Calculated properties

| Compound | Symmetry | System | Method | N(E) within ~0.2 eV of E_F [states/eV per atom] |
|---|---|---|---|---|
| Nb₂Si₄VZr | Pmmm | under an applied pressure of 12 GPa | vdW-DF-cx | 0.548 |